DFT results

rhombohedral Mn2V3GaS8 [R-3m] by DFT-PBEsol (remark: not the ground state) → polycrystalline transverse sound velocity 1.595 km s⁻¹, θD^el 206.5 K
hexagonal GeHF3 [P63], under 8 GPa by DFT (LDA) (remark: doubtful) → CBM effective mass 2.53 m_0
hexagonal Pt2B [P63/mmc] by DFT (LDA) → electronic density of states near the Fermi level (within about 0.2 eV) 0.570 states/eV per atom
AlTe2 [P-1] by HSE06+D3 → calculated electronic band gap 1.01 eV